First-principles data

Calculations on iridium at the cobalt position in cobalt distannide (CoSn2) in I4/mcm, #140 (1 in 8) with r2SCAN+rVV10 yield a density of states within about 0.4 eV of the Fermi level of 0.456 states/eV per atom.